First-principles data

| formula | space group | system | theory | remark | result | measured |
|---|---|---|---|---|---|---|
| Cd2SSe | R3m | (11-20) surface, 6.3 Å film | AM05 | - | surface energy σ 0.37 J/m^2 | - |
| Sb4SeTe5 | C2/m | sheet, 1 layer | HSEsol | - | theoretical VBM–CBM gap 0.87 eV | - |
| β-tin-type InSb | I-4m2 | - | RPBE+D3 | - | average DOS within approximately ±0.4 eV of the Fermi level 0.440 states/eV per atom | - |
| CsHg2 | Fd-3m | K substituting for Cs, 1 in 8 | r2SCAN | doubtful | average DOS within approximately ±0.4 eV of the Fermi level 0.684 states/eV per atom | - |
| ordered In0.5Ga0.5As(11-20) surface | P3m1 | thickness t = 10.4 Å | PBEsol | - | IP 5.04 eV | - |
| TiMoC(11-20) surface | P3m1 | thickness t = 4.5 Å | PBE | - | workfunction 3.53 eV | - |
| rutile SnO2(001) surface | - | thickness t = 8.1 Å | HSE06 | - | theoretical VBM–CBM gap 1.92 eV | SnO2 (P42/mnm): band gap 3.6 eV (n-type) |
| Fe2Pt3Ni | P2/m | (001) surface, 6.6 Å film | EAM (force field) | - | surface energy σ 2.43 J/m^2 | - |
| RbKS3 | Cmc21 | - | GW (G₀W₀@PBE) | - | theoretical VBM–CBM gap 3.05 eV | - |
| ordered Si1.5Ge0.5C | I-4m2 | P_C, site fraction 1/10 | PBE | doubtful: it includes the strain energy of another functional's geometry | energy of substitution 0.41 eV | - |
| hcp Ni | P63/mmc | (0001) surface, 8.2 Å film | PBEsol | - | magnetization M 0.64 μ_B/atom | - |
| Ga2AlAs3(010) surface | Imm2 | thickness t = 18.1 Å | PBE+D3(BJ) | - | IP 5.03 eV | - |